First-principles data

monoclinic Rb₂SnCd₂Te₄ (C2/m, No. 12) by MS0 -> heat of formation -0.7 eV atom⁻¹
Li2BaCaAs2 (P-3m1) by optB88-vdW -> heat of formation -1.2 eV atom⁻¹
hexagonal BaGeSb (P6̄m2, No. 187) by r2SCAN-L -> heat of formation -0.6 eV atom⁻¹
Nb3S5Te (Cm) by mBEEF (remark: doubtful: it includes the strain energy of another functional's geometry) -> heat of formation -0.9 eV atom⁻¹